When N on O's site next to Si on Hf's site in monoclinic HfO2 (P21/c) (charge +2, spin 1/2, on the O site with 3 Hf at a mean 2.08 Å, about C1 symmetry, nucleus: O with 3 Hf at 2.04 to 2.12 Å, 2.61 Å from the atom with the most spin) is calculated with r2SCAN on HSE06 geometries, the ¹⁷O CQ is -0.92 MHz and the Voronoi spin population of the atom is 0.025 electrons. We ran r2SCAN on HSE06 geometries on the H-F pair (H(i)–F(i)) in α-quartz silicon dioxide (P3_221, No. 154) (charge +1, spin 1/2, about C1 symmetry, nucleus: O with 2 Si at 1.69 to 1.81 Å, with the most spin) (remark: HSE06, which gave the structure, may spread the hole too far) and found that its ¹⁷O CQ is -11.1 MHz and its Voronoi spin population of the atom is 0.728 electrons. When the H-H pair (H(i)–H(i)) in alpha-aluminium oxide (charge +1, spin 1/2, about C1 symmetry, nucleus: O with 4 Al at 1.86 to 2.00 Å and 2 H at 1.99 to 2.12 Å, 2.12 Å from the atom with the most spin) is calculated with r2SCAN on HSE06 geometries (remark: this charge is never the stable one), the ¹⁷O CQ is 2.01 MHz and the Voronoi spin population of the atom is 0.053 electrons. When a Pt dopant on a Ga site in monoclinic indium gallium zinc oxide (InGaZnO4) (P2/m, No. 10) (Ga and Zn ordered in rows, charge +2, spin 1/2, about C1 symmetry, nucleus: O with 1 Pt at 1.85 Å and 2 Zn at 2.10 to 2.13 Å, 1.85 Å from the atom with the most spin) is calculated with r2SCAN on HSE06 geometries, the ¹⁷O CQ is -11.6 MHz and the Voronoi spin population of the atom is 0.183 electrons.